Calculations on C15H9BF2O3 in P-1 with HSE06 hybrid DFT yield a computed Eg^dir of 2.59 eV and a computed E_gap with SO coupling of 2.58 eV.
With r2SCAN meta-GGA, we obtain for Cu₉Pd₂Rh in P4/mmm a computed bandgap energy of 0.00 eV.
With r2SCAN meta-GGA, we obtain for AuZr₄Ge in P4/mcc a formation energy per atom of -0.58 eV per atom.
With r2SCAN meta-GGA, we obtain for LaAu4ZnAl2 in R-3m a N(EF) including spin-orbit coupling of 0.38 per eV per atom.
With r2SCAN meta-GGA, we obtain for SnPdPr in Pnma a principal component of the electric field gradient at the palladium site of 4.20 ×10²¹ V/m², a ηQ(Pd) of 0.55, a Pd NQCC (absolute value) of 67.0 MHz, a highest NQR transition frequency for Pd of 19.1 MHz, a principal component of the electric field gradient at the tin site of 9.28 ×10²¹ V/m² and a ηQ(Sn) of 0.09.
With r2SCAN meta-GGA, we obtain for GaLa₂Ge in Amm2 a product of resistivity and electron mean free path along the least favourable axis of 61.9 ×10⁻¹⁶ Ω m² and a transport spin polarization of 69 %.
Calculations on TiZrCrO₆ in P4₂nm with r2SCAN+U yield a site-projected magnetic moment of Cr of 1.77 Bohr magnetons and a site-projected magnetic moment of Ti of 0.04 Bohr magnetons.
Calculations on Ga₁₆Co₃Tb₄ in P4/mmm with r2SCAN meta-GGA yield a L* of 80, a CIE a* of 0.00, a color parameter b* of 0.00 and a CIELAB chroma C* of 0.00.
Calculations on Mg₅YLa₂ in I4/mmm with r2SCAN meta-GGA yield a formation energy per atom of -0.10 eV per atom.
With r2SCAN+rVV10, we obtain for BiAg₂Sr₂As in P-6m2 a Bi NQCC (absolute value) of 178 MHz, a highest NQR transition frequency for Bi of 29.6 MHz, a principal component of the electric field gradient at the arsenic site of -13.5 ×10²¹ V/m², a ηQ(As) of 0.00, an As NQCC (absolute value) of 101 MHz and a highest NQR transition frequency for As of 50.6 MHz.
Calculations on InCsP₂Se₇ in C2 with r2SCAN+rVV10 shifted to the HSE06 gap yield an index of refraction along c at a wavelength of 589 nm of 2.61, a refractive index along the b axis at 589 nm of 2.73 and a refractive index n at 589 nm for polarisation normal to (100) of 2.82.
Calculations on ScAg₂YS₄ in P2/m with r2SCAN meta-GGA (remark: elastically unstable) yield an elastic constant C11 of 129 GPa, an elastic constant C12 of 52.8 GPa, an elastic constant C13 of 48.7 GPa, an elastic constant C22 of 144 GPa, an elastic constant C23 of 55.7 GPa and an elastic constant C33 of 88.3 GPa.
With r2SCAN+rVV10, we obtain for InTlCsCl₃ in C2/m an energy above the hull (EAH) of 82 meV per atom, a cohesive energy of 3.10 eV per atom, a theoretical density of 4.62 g/cm^3 and a ΔEf with SOC of -1.447 eV per atom.
Calculations on Y2CuGa12 in P4/nbm with r2SCAN meta-GGA yield a formation energy per atom of -0.34 eV per atom.
Calculations on Ga₂ZnSc in Cmcm with r2SCAN meta-GGA yield a ħω_p of 4.40 eV, an rms electron group velocity at EF of 5.59 ×10⁵ m/s, a ρ0λ product of 15.3 ×10⁻¹⁶ Ω m², a smallest intraband plasma frequency of 4.10 eV, an ωp,max of 4.92 eV and a resistivity × MFP along the best axis of 13.7 ×10⁻¹⁶ Ω m².
Calculations on PtCoV₆ in Pm-3 with r2SCAN meta-GGA (remark: metallic, and in good metals electrons carry most of the heat) yield a B/G ratio of 1.95, a longitudinal sound velocity vL of 6.50 km s⁻¹, a transverse sound velocity of 3.58 km s⁻¹, a mean sound speed of 3.99 km s⁻¹, a Debye temperature of 505 K and a κ_min of 1.4 W/mK.
Calculations on PdCaAs in P6₃/mmc with r2SCAN meta-GGA yield a 400–700 nm absorption cross section per volume of a sphere in water in the small-particle limit of 24 μm²/μm³ and a 700–1350 nm absorption cross section per volume of a sphere in water in the small-particle limit of 8.6 μm²/μm³.
Calculations on antiperovskite Na₃OBr with r2SCAN meta-GGA yield an energy separation ΔE to the next valence band of 0.00 eV.
Calculations on ScZr3N in Pm-3m with r2SCAN meta-GGA yield a λ at the reflectance dip of 540 nm and a reflectance at the dip of 43 %.
With GW (G0W0@r2SCAN), we obtain for NbCoO₄ in C2/m a computed bandgap energy of 1.84 eV.
Calculations on Li2C2 in Immm with r2SCAN meta-GGA yield an effective mass of electrons of 0.62 m0.
With r2SCAN+U, we obtain for Ni₃LiNa₂O₆ in P-1 an energy above the hull (EAH) of 20 meV per atom and a theoretical density of 4.78 g/cm^3.
With r2SCAN+rVV10 shifted to the HSE06 gap, we obtain for C₃H₁₂GaP in P2₁/m a refractive index at 589 nm nearly normal to the bc plane of 1.68, a refractive index along the b axis at 589 nm of 1.69 and a refractive index at 589 nm at 4° to the c axis of 1.73.
With r2SCAN meta-GGA, we obtain for In₂IrNd in Cmcm a 400–700 nm absorption cross section per volume of a sphere in water in the small-particle limit of 13 μm²/μm³ and a 700–1350 nm absorption cross section per volume of a sphere in water in the small-particle limit of 6.0 μm²/μm³.
Calculations on Sn₃Cu₂Sr₂ in Cmcm with r2SCAN meta-GGA yield a ħω_p of 3.29 eV, an rms electron group velocity at EF of 5.20 ×10⁵ m/s, a ρ0λ product of 26.1 ×10⁻¹⁶ Ω m², a smallest intraband plasma frequency of 2.26 eV, an ωp,max of 3.95 eV and a resistivity × MFP along the best axis of 17.7 ×10⁻¹⁶ Ω m².
Calculations on SnHgAg₂Te₃S in Cm with r2SCAN+rVV10 yield a S NQCC (absolute value) of 17.7 MHz and a highest NQR transition frequency for S of 8.97 MHz.
Calculations on Zn₂Ca₂Ba in Cmmm with r2SCAN meta-GGA yield a product of resistivity and electron mean free path along the least favourable axis of 33.4 ×10⁻¹⁶ Ω m².
Calculations on PaSc₂Cs₂S₆ in C2/m with r2SCAN+rVV10 yield an onset of opposite-spin states below the top of the valence band of 2.23 eV and an energy of the other spin channel's band edge above the conduction band minimum of 0.08 eV.
Calculations on Sr2Ir4GaGe3 in P-4m2 with r2SCAN meta-GGA yield a Sr 4d contribution to N(EF) in states per eV per Sr atom of 0.30, an Ir 5d contribution to N(EF) in states per eV per Ir atom of 0.38, a Ga 4s contribution to N(EF) in states per eV per Ga atom of 0.070, a Ga 4p contribution to N(EF) in states per eV per Ga atom of 0.34, a Ge 4s contribution to N(EF) in states per eV per Ge atom of 0.061 and a Ge 4p contribution to N(EF) in states per eV per Ge atom of 0.27.
Calculations on BaAl4Se7 in Pc with r2SCAN+rVV10 shifted to the HSE06 gap yield a refractive index along the b axis at 589 nm of 2.43, a refractive index n for 589 nm light polarised normal to (001) of 2.45 and a refractive index along the a axis at 589 nm of 2.47.
With r2SCAN shifted to the HSE06 gap, we obtain for BiKF₆ in Ia-3 a long-wavelength limit of the optical refractive index n∞ of 1.48, a high-frequency dielectric constant ε∞ of 2.20, a refractive index at 589 nm of 1.50, an Abbe number of 45, an absorption threshold for vertical transitions at α = 1 μm⁻¹ of 5.67 eV and a computed absorption edge offset above Eg of 0.27 eV.
Calculations on InTa₂C in P6₃/mmc with r2SCAN meta-GGA yield a product of resistivity and electron mean free path along the least favourable axis of 26.4 ×10⁻¹⁶ Ω m².